{"compound": "SiC", "space_group": "C2/m", "system": "-3.6% uniaxial strain along [100]", "method": "PET-OMat-S (machine-learned potential)", "lowest zone-centre optic mode frequency (negative when imaginary) [1/cm]": 209.6}
{"compound": "Hf6NiGe2", "space_group": "P-62m", "system": "-0.5% uniaxial strain along [0001]", "method": "DFT (PBEsol)", "lowest zone-centre optic mode frequency (negative when imaginary) [1/cm]": 98.78}
{"compound": "ordered Mg0.5Hg0.5Se", "space_group": "I-42d, tetragonal", "system": "+2% axial strain along [001] at fixed cross-section", "method": "hybrid DFT (HSE06)", "lowest zone-centre optic mode frequency (negative when imaginary) [1/cm]": 33.60}
{"compound": "AlB3P2As2", "space_group": "P3m1, trigonal", "system": "+1% equibiaxial strain in (0001)", "method": "DFT (r2SCAN)", "lowest zone-centre optic mode frequency (negative when imaginary) [1/cm]": 76.02}